Si2ON2 [Cmc21] | the study of doping limits (r²SCAN+rVV10, against HSE06's band edges) | n-type doping limit below the conduction-band bottom: 1.40 eV | p-type doping limit above the valence-band top: 1.44 eV
Rb2Ti6O13 [C2/m] | the study of doping limits (r²SCAN, against HSE06's band edges) | n-type doping limit below the conduction-band bottom: -0.22 eV | p-type doping limit above the valence-band top: 1.66 eV
ordered AgTe₀.₅S₁.₅ [Cc] | the study of doping limits (r²SCAN+rVV10, against HSE06's band edges) | n-type doping limit below the conduction-band bottom: 0.63 eV
SnAl₂Te [I4̄2d] | the study of doping limits (r²SCAN, against HSE06's band edges) | n-type doping limit below the conduction-band bottom: 0.40 eV | p-type doping limit above the valence-band top: 0.26 eV